Calculated properties

Co diffusion by exchange with a vacancy in NbC in Fm-3m (replacing niobium, with a niobium-site vacancy as its partner) was studied in PBEsol on r²SCAN geometries (remark: the same calculation in r2SCAN missed its lab check; the ideal crystal is unstable in this method; a lower path may be missing), where its diffusion activation energy at constant vacancy concentration equals 3.83 eV.

Pt migration by the vacancy mechanism in RuAl in Pm-3m (on Ru's site, paired with a vacancy of Ru) was studied in optB86b-vdW on r²SCAN geometries (remark: the same calculation in r2SCAN missed its lab check), where its diffusion activation energy at constant vacancy concentration equals 2.18 eV.

Au diffusion by exchange with a vacancy in TiAl3 in I4/mmm (replacing aluminum, with an aluminum-site vacancy as its partner) was studied in RPBE on r²SCAN geometries (remark: the same calculation in r2SCAN missed its lab check), where its diffusion activation energy at constant vacancy concentration equals 0.92 eV.

Ni migration by the vacancy mechanism in TaSi2 in P6222 (on Si's site, paired with a vacancy of Si) was studied in r2SCAN (remark: this method missed its lab check), where its diffusion activation energy at constant vacancy concentration equals 1.16 eV.